Computed values

- BaPd₃Sn (Imma, no. 74): r²SCAN+rVV10 mass per unit volume 8.10 g cm⁻³, ΔE vs. competing phases 56 meV/atom, crystal binding energy relative to isolated atoms 4.42 eV per atom, total density of states (TDOS) at EF 0.44 per eV per atom
- Sc₄Nb₄(TeO₄)(PO₄)₈(SO₄)₃ (P1, no. 1): an optimally tuned hybrid (PBE-based, with a spin-orbit correction) calculated direct–fundamental bandgap difference (optimally tuned hybrid functional) 0.00 eV
- indium(II) oxide (I4/mmm, no. 139): r²SCAN, harmonic r2SCAN wavenumber of the lowest Γ-point optical phonon (negative when imaginary) 136 cm⁻¹, r2SCAN wavenumber of the highest optical mode at Γ excluding the non-analytical term 529 cm⁻¹, r2SCAN frequency of the softest cell-doubling mode (imaginary shown as negative) 46 cm⁻¹, r²SCAN minimum phonon frequency (negative if imaginary, otherwise set to 0) 0 cm⁻¹, phonon cutoff frequency from r2SCAN 590 cm⁻¹, average phonon frequency (r2SCAN) 281 cm⁻¹
- Ti₅Sb₃ (Pnma, no. 62): r²SCAN+rVV10 elongation ratio of the Wulff shape 1.13, equilibrium crystal shape (ECS) flatness 1.06, proportion of the equilibrium particle surface occupied by the dominant facet type 23 %, weighted surface energy γ̄ (Wulff shape) 1.329 J/m², formation energy of a 5-nanometer particle -0.381 eV per atom
- TaW3 (Fm-3m), interstitial F: r2SCAN F binding energy (one added atom) -1.79 eV, relaxation volume Ω_rel of an interstitial fluorine atom 11.8 Å3, change in the cell's net magnetic moment due to a single fluorine interstitial 0.00 μ_B
- SrMo₂O₄ (I4₁/amd, no. 141): r²SCAN+U formation energy of a surface O vacancy 5.04 eV
- ErAsTe (Pnma, no. 62), (101) slab: r²SCAN+rVV10 surface energy per unit area 0.86 J/m²
- Ta5B2P (I4/mcm): r2SCAN magnetic moment 0.00 μB per atom